With DFT (r2SCAN), we obtain for Li2ZnGeO4 (Pmn21) (absolute temperature 600 K) a phonon frequency below which 50% of the heat is carried of 72 cm⁻¹ and a phonon frequency below which 90% of the heat is carried of 181 cm⁻¹.